| Formula | Symmetry | Case | Theory | Remark | Result |
|---|---|---|---|---|---|
| gaseous Zn(NHMe)2 | - | name: bis(methylamido)zinc | ωB97M-V//ωB97X-D3(BJ) | - | contribution of nitrogen 2p atomic orbitals to the molecular orbital that loses an electron on vertical ionization 83 %; contribution of hydrogen 1s atomic orbitals to the molecular orbital that loses an electron on vertical ionization 11 %; RMS radius of the orbital vacated by vertical ionization 1.4 Å |
| amorphous In-Ga-Zn oxide (In:Ga:Zn = 2:1:3) | - | O atom (neighbours Ga at 1.88 Å (which has 4 O), Zn at 1.98 Å (4 O), Zn at 2.12 Å (3 O), In at 2.29 Å (6 O); 2.55 Å from the defect) at an O vacancy holding two H (charge 0; as two H on metals; the missing O was bonded to 1 In, 1 Ga and 2 Zn; nearest metals Ga at 1.9 Å, Zn at 2.1 Å, Zn at 2.1 Å, In at 2.4 Å and Zn at 3.3 Å) | r²SCAN | such values missed their lab check; a learned potential made the glass | C_Q(¹⁷O) 3.48 MHz; electric field gradient asymmetry parameter 0.85 |
| SnH⁺ + F + 2e⁻ channel in electron ionization of gaseous SnHF | - | - | PBE0-D3(BJ)//ωB97X-D3(BJ) | not checked against measurements | thermochemical threshold Eth(0 K) 12.16 eV |
| HfZrO4 | Pc, No. 7 | migration of the silver interstitial, an ordered alloy, path: the lowest for long-range travel along one line, charge +1 | r²SCAN | a rival form or path lies close; not checked against measurements | diffusion barrier at -1.5% volume change under isotropic (hydrostatic) strain 1.330 eV; diffusion barrier at +1.5% volume change under isotropic (hydrostatic) strain 1.193 eV; Em at +2% biaxial (001) in-plane strain 1.028 eV; Em under [100] uniaxial stress at -1% strain 1.350 eV; Em under [100] uniaxial stress at +1% strain 1.173 eV |
| rocksalt-structured AlN with 12.5% of its cation sites taken by Ca and 12.5% by Zr | - | 0 GPa, Al36Ca6Zr6N48 quasirandom supercell, single configuration | r2SCAN+rVV10 | - | effective coordination of N atoms 5.4; average bond distance of N to its bonded neighbors 2.084 Å |
| TaN | Fm-3m, No. 225 | randomly distributed substitutional O on N sites, concentration 24% on the nitrogen sublattice, 12.0 per 100 sites overall | LDA on PBEsol geometries | the perfect host distorts too; the lattice partly rebuilt itself on relaxing; a cell changed shape, which a film might not allow | DOS at EF 0.28 states/(eV atom) |
| Al3Sc | Pm-3m | Ar on Sc's site | PBEsol + defect scattering theory | not checked against measurements | dρ_0/dc (c → 0) 8.99 μΩ cm per at.% |
| amorphous InGaZnO4 | - | In atom (bonded to 5 O at 2.11 to 2.30 Å), defect-free, quenched sample 7 | r2SCAN with semicore states | such values missed their lab check, which had only other elements; a learned potential made the glass | ¹¹⁵In quadrupolar coupling constant C_Q -147 MHz |
| AuTe2Cl | Cmcm, No. 63 | r²SCAN geometry, a < c < b setting | r²SCAN | without dispersion, so weakly bound layers or chains may lie too far apart; its Fermi surface is small, so slight doping could change this greatly | areal ballistic conductance for transport normal to the (111) plane 0.0454 ×10¹⁵ S/m² |
| Al | Fm-3m, No. 225 | vacancy (v_{Al}), most stable configuration on the diffusion path | r²SCAN | the same calculation in PBEsol missed its lab check | one third of the trace of the isotropic elastic dipole tensor, Tr(P)/3 (positive if the defect expands the lattice) -2.4 eV |
| EtOH adsorbed on Ru(0001), with a quarter layer of O in hcp hollows (2×2) | - | molecular adsorbate, areal density 0.99 nm⁻² | r2SCAN+rVV10 | not checked against measurements | E_slab+ads − E_slab − E_ads,free -1.23 eV |
| Be-doped, O-deficient tetragonal HfO2 (P42/nmc) with Be on 3.12% of cation sites and compensating vacancies on 1.56% of O sites | - | in-plane cell vectors of the polar phase's (001) plane scaled by -2% biaxial strain, own orientation of lowest energy, one special quasi-random Hf31BeO63 cell | GGA-PBEsol | the same calculation in r2SCAN+rVV10 missed its lab check; the tetragonal cell is distorted, and is tetragonal only on average | mean static dielectric constant at fixed strain 31.9; clamped static out-of-plane κ for a fourfold axis lying in the film plane 38.0; lowest principal static dielectric constant at constant strain 19.3; median principal value of the static relative permittivity tensor, constant strain 35.1; highest principal static relative permittivity at constant strain 41.3 |
| the gas-phase ligand exchange GeCl4 + SiH(CH3)3 → GeHCl3 + SiCl(CH3)3 | - | - | transition-state theory with Eckart tunneling on CCSD(T)//ωB97X-D3(BJ) | not checked against measurements; its basis overbinds saddles with such heavy atoms, so the barrier is probably too low | log10 k at 100 °C (high-pressure limit, k in cm³ molecule⁻¹ s⁻¹) -36.1; log10 k at 200 °C (high-pressure limit, k in cm³ molecule⁻¹ s⁻¹) -31.5; log10 k at 300 °C (high-pressure limit, k in cm³ molecule⁻¹ s⁻¹) -28.4; log10 k at 400 °C (high-pressure limit, k in cm³ molecule⁻¹ s⁻¹) -26.3 |
| the reaction SiHCl3* → SiHCl2* + Cl* on Rh(111) | - | - | harmonic transition-state theory on RPBE//rev-vdW-DF2 | it probably has a faster way to split; the reactant is unbound in this method, so this means little | log10 of the forward rate constant in s⁻¹ at 200 °C 5.4; log10 of the forward rate constant in s⁻¹ at 300 °C 6.6; log10 of the forward rate constant in s⁻¹ at 400 °C 7.4 |
| clean m-HfO2(001) | - | F atom (bonded to Hf of the surface; accepting an H bond from O) of reacted HF (split into F (on Hf) and H (on O)), surface coverage 0.95 nm⁻² | r2SCAN on r2SCAN+rVV10 geometries | the surface is metastable, as it has a lower form; other products may be lower | ground-state Bader charge of F -0.74 e; q_Bader(F) with the core hole (hole charge included) 0.03 e; increase in the adsorbate's Bader electron population with the core hole (an overestimate of the charge transfer) 0.23 |
| amorphous In-Zn-O with In:Zn = 1:3 | - | 12 O atoms (those within 4 Å of the defect) at an O vacancy (charge +2; the missing O was bonded to 1 In and 3 Zn; nearest metals Zn at 1.7 Å, In at 2.0 Å, Zn at 2.6 Å, Zn at 3.1 Å and Zn at 3.2 Å) | r²SCAN | not checked against measurements; a learned potential made the glass; without the cell's charged background, about 0.2 eV higher per unit of positive charge | average initial-state O 1s core-level binding energy shift relative to the same atoms in the defect-free structure 0.00 eV |
| aqueous cleavage of the Si-N bond of Si(OH)3-NHSiH3 (a cluster model of silicon nitride) by NH2OH (by its O) | - | 3 additional explicit water molecules, 1 M etchant, associative mechanism | B3LYP-D4/C-PCM | this method missed its lab check; ωB97M-V's Si-N barriers are far below those from measured etch rates | rise in G at 25 °C evaluated between the same two points as the ωB97M-V barrier 79.9 kJ/mol |
| Pca2₁ ZrO2 with In on 6.25% and Nb on 6.25% of the cation sites | - | 0 GPa, one Zr28In2Nb2O64 quasirandom supercell, spatially uniform +P to −P switching, tetragonal pathway | r²SCAN | the same calculation in r2SCAN+rVV10 missed its lab check; real films switch at far lower fields | intrinsic coercive field from max. dE/dP along the path, forward switching 8.6 MV/cm; homogeneous-switching coercive field from the path's steepest slope, backward 9.1 MV/cm |
| amorphous In-Ga-Zn oxide (In:Ga:Zn = 1:1:2) | - | In atom (neighbours O at 2.06, 2.08, 2.14 and 2.26 Å; nearest metal Zn at 2.99 Å; 3.03 Å from the defect) with the most spin in its sphere at an O vacancy holding one H (charge 0; as H on metal; the missing O was bonded to 1 In and 2 Zn; nearest metals Zn at 1.8 Å, Zn at 2.2 Å, Zn at 2.8 Å, In at 3.0 Å and Zn at 3.3 Å) | HSE06 on r2SCAN geometries | not checked against measurements; a learned potential made the glass; it may ionize in a larger cell; this method's Ga and In couplings were 30 to 70% too small in two measured radicals; the isotropic part lacks core polarization; this form is never the stable one in HSE06 | isotropic ¹¹⁵In HFCC 2663 MHz; weakest principal hyperfine coupling to the indium-115 nucleus 2591 MHz; principal value of A(¹¹⁵In) with the second-largest magnitude 2592 MHz; principal value of A(¹¹⁵In) with the largest magnitude 2805 MHz |
| a single Ru adatom on one layer of pseudomorphic Au on W(110) | - | - | transition-state theory on r2SCAN+rVV10 | not checked against measurements; the added element's arrangement is assumed | surface-diffusion hop rate per path, lowest-barrier direction, 25 °C 64000 s⁻¹; surface-diffusion hop rate per path, lowest-barrier direction, 100 °C 2.1e+06 s⁻¹; surface-diffusion hop rate per path, lowest-barrier direction, 250 °C 1.2e+08 s⁻¹; surface-diffusion hop rate per path, lowest-barrier direction, 400 °C 1.1e+09 s⁻¹ |
| gaseous WS | - | name: tungsten monosulfide | ωB97M-V//ωB97X-D3(BJ) | a ground state's spin is unsure | tungsten 5d content of the orbital containing the added electron in the relaxed negative ion 58 %; sulfur 3p content of the orbital containing the added electron in the relaxed negative ion 30 %; residual weight of the relaxed anion's extra-electron orbital after projecting out the occupied free-atom shells 12 %; RMS radius of the excess-electron orbital in the relaxed anion 1.9 Å |
| polar orthorhombic (Pca21) HfO2 with Zr on 50% of the cation sites, with the dopants filling adjacent cation planes in turn, normal to the polar phase's a axis | - | stress-free, Hf16Zr16O64 cell, uniform polarization reversal with oxygen crossing the cation planes, through Pbcm | r2SCAN+rVV10 | - | cell volume per cation at the saddle point 32.64 Å^3; calculated VBM–CBM gap (at the transition state) 4.61 eV |
| gas-phase dissociative ionization e⁻ + AuMe(NH3) → Au(NH3)⁺ + CH3 + 2 e⁻ | - | - | ωB97M-V//ωB97X-D3(BJ) | not checked against measurements | thermochemical threshold Eth(0 K) 9.92 eV |
| polar orthorhombic (Pca21) ZrO2 with Al on 6.25% of the cation sites and compensating vacancies on 1.56% of the O sites | - | stress-free, one quasi-random Zr30Al2O63 cell | DFT-LDA | - | mean static dielectric constant at fixed strain 31.0; static dielectric constant for E ∥ a (long axis), clamped cell 21.4; clamped static relative permittivity along b 27.8; static dielectric constant parallel to the polarization axis c at constant strain 43.7 |
| wet-etch reaction in which liquid water breaks the Si-Si bond of silicon modeled as a Si(OH)3-SiH3 cluster | - | associative reaction in pure water with 4 more waters included explicitly | r2SCAN-D4/SMD//B3LYP-D4 | this method missed its lab check | ΔG of the reactant complex vs. separated reactants (25 °C) 6.4 kJ/mol; free energy ΔG of the reaction intermediate referenced to infinitely separated reactants (adduct, 25 °C) 51.4 kJ/mol; Gibbs free energy of TS2 (Si–Si cleavage with 2 H transfers) relative to the separated reactants at 25 °C 84.2 kJ/mol; relative Gibbs energy of the post-reaction complex (25 °C, separated reactants as zero) -96.6 kJ/mol |
| interstitial silicon within the layer of free-standing single-layer 2H-WS2 | - | - | HSE | the same atoms are lower as another defect; such sites, shapes and spins missed their lab check | M_tot (spin only, q = -1) 1 μB; dNN(Si–S), q = -1 2.13 Å; q_Bader(Si), charge state -1 2.25 e |
| isolated neutral B–Sr diatomic system | - | collision treated classically, repulsive wall only, lowest state found, as a function of relative translational energy | scalar-relativistic CCSD(T) | not checked against measurements | diffusion cross section at 100 eV 2.54 Å²; diffusion cross section at 300 eV 1.36 Å²; diffusion cross section at 1000 eV 0.591 Å²; diffusion cross section at 3000 eV 0.242 Å² |
| conversion of NH2* and O* to NH* and OH* on the mixed Mo–N termination of β-Mo2N(001) | - | - | harmonic transition-state theory on optB88-vdW//rev-vdW-DF2 | the same calculation in rev-vdW-DF2 missed its lab check on barriers | base-10 logarithm of the per-site forward rate constant in s⁻¹ at 200 °C and unit coverages 2.4; base-10 logarithm of the per-site forward rate constant in s⁻¹ at 300 °C and unit coverages 4.2; base-10 logarithm of the per-site forward rate constant in s⁻¹ at 400 °C and unit coverages 5.5; common logarithm of the rate constant of the back reaction in s⁻¹ per site, at 300 °C and unit coverages 4.9 |
| gas-phase reaction Fe(CO)4(SMe2) → Fe(CO)3(SMe2) + CO | - | - | a collision-limit estimate on r2SCAN-D4//PBE0-D3(BJ) | not checked against measurements; a ground state's spin is unsure | log10(k∞,max/s⁻¹) at 200 °C 1.7; log10(k∞,max/s⁻¹) at 300 °C 4.9; log10(k∞,max/s⁻¹) at 400 °C 7.1 |
| Si | Fd-3m | recoiling Si atom, bonded to 4 Si, 144-atom cell at 0 K, kicked along [1 -0.62 0.12], 43° from pointing at a bonded neighbour, on a line that passes 1.0 Å from the Si atom 3.7 Å ahead, one trajectory after a recoil of 17.2 eV | r2SCAN molecular dynamics | - | time of maximum potential energy 82.9 fs; PKA displacement at the potential energy maximum 3.66 Å; closest approach between any two silicon atoms in the cell 1.85 Å |
| 4H-SiC | P63mc | Pt on Si's site, on the hexagonal site of Si, net spin 1 μB at charge +1 and 2 μB at charge 0 | HSE | the spin is unsure | (+/0) donor level above the valence band 1.13 eV; (+/0) donor level below the conduction band 2.01 eV |
| diffusion of indium atoms along the Σ9 coincidence-site-lattice symmetric tilt boundary (221)[1-10] in fcc copper | - | - | GGA-PBEsol | the same calculation in r2SCAN missed its lab check | segregation energy relative to the most stable site in bulk Cu (negative = favourable) -0.48 eV |